Calculated properties

Task: estimate the PBE result for monoclinic HfTi2NiSi4 [#6] (-1.5% [001] uniaxial strain, lateral dimensions fixed).
Answer: density of electronic states g(E) within roughly 0.2 eV on either side of the Fermi level 0.489 states/eV per atom

Q: What does PBE give for orthorhombic CoPtNi [#44] (under biaxial strain of +2% in the (001) plane, other dimensions fixed)?
A: The density of electronic states g(E) within roughly 0.2 eV on either side of the Fermi level is 1.026 states/eV per atom, the Fermi-surface average of v_F is 3.069 10⁵ m/s, the spin polarization ratio near the Fermi energy is -66.32 %, the max. atomic spin moment m_s is 2.014 μB, the strain energy is 12.92 meV per atom and the average of the two in-plane principal stresses (tension taken as positive) is 8.725 GPa.